Calculated properties

[DFT-PBEsol] Sc2InN3 [P-3m1], (10-10) surface, 11.2 Å film: average nearest-neighbor distance ⟨d_NN⟩ = 2.118 Å, extent of the slab's atomic coordinates along the surface normal = 10.05 Å, minimum distance between any two atoms = 1.986 Å
[rev-vdW-DF2] SnPtSSe3 [Pm], atomically thin sheet, 1L nanosheet (remark: doubtful): electron affinity (EA) = 4.8 eV